DD-r2SCAN run on alpha-Al2O3 in R-3c, pair made of Ga replacing Al and a vacancy on the O sublattice, total magnetic moment 1 μB for q = +1 and 0 μB for q = 0 (remark: one charge is never the lowest (negative U)) finished: transition level ε(+/0) measured from the VBM = 4.41 eV, transition level ε(+/0) measured down from the CBM = 5.74 eV
HSE06 hybrid DFT run on GaAl7N8 in Cm, Sr replacing Al, ordered alloy, Wyckoff position 2a, coordinated by 4 N at an average distance of 1.90 Å (remark: a charge may not be stable; a lower state may be missing; the host's gap may be too narrow; not checked against measurements) finished: transition level ε(2+/+) measured from the VBM = 0.06 eV, transition level ε(2+/+) measured down from the CBM = 5.17 eV
DD-r2SCAN run on alpha-quartz SiO2 in P3_221, pair made of Ga replacing Si and Mg replacing Si, lowest formation energy configuration for each q (remark: the pair may not be bound; its two charges lie on unlike sites or axes; not checked against measurements) finished: transition level ε(-/2-) measured from the VBM = 4.79 eV
r2SCAN with HSE06 band edges run on MgZnO2 in Pmc2_1, Rh replacing Zn, alloy with an ordered atomic arrangement (remark: less sure for a partly filled d or f shell; the host's gap may be too narrow) finished: transition level ε(+/0) measured from the VBM = 2.14 eV, transition level ε(+/0) measured down from the CBM = 1.73 eV
HISS run on 4H-SiC in P63mc, P on C's site next to interstitial H, on the hexagonal site of C, net spin 0 μB at charge +2 and 1 μB at charge +1, in a metastable form at charge +2 (remark: one charge is never the lowest (negative U); the pair isn't bound at some charges; this method missed its lab check) finished: transition level ε(2+/+) measured from the VBM = 2.08 eV, transition level ε(2+/+) measured down from the CBM = 1.60 eV
DD-RSH-CAM + a hydrogenic model with r2SCAN's band mass run on BiSbTe3 in P2/m, Pb replacing Sb, alloy with an ordered atomic arrangement (remark: an unsure finite-size correction; spin-orbit coupling matters here, and is left out; this method missed its lab check) finished: transition level ε(0/-) measured from the VBM = 0.00 eV, transition level ε(0/-) measured down from the CBM = 0.47 eV
DD-RSH-CAM run on luzonite Ga3AlAs4 in P-43m, K replacing Ga, alloy with an ordered atomic arrangement (remark: a charge may not be stable) finished: transition level ε(0/-) measured from the VBM = 0.66 eV, transition level ε(0/-) measured down from the CBM = 1.23 eV, transition level ε(-/2-) measured from the VBM = 0.84 eV, transition level ε(-/2-) measured down from the CBM = 1.05 eV
r2SCAN with HSE06 band edges run on Zn4SeS3 in P-43m, vanadium replacing Zn, alloy with an ordered atomic arrangement (remark: less sure for a partly filled d or f shell; the host's gap may be too narrow; this method missed its lab check) finished: transition level ε(+/0) measured from the VBM = 1.76 eV, transition level ε(+/0) measured down from the CBM = 1.27 eV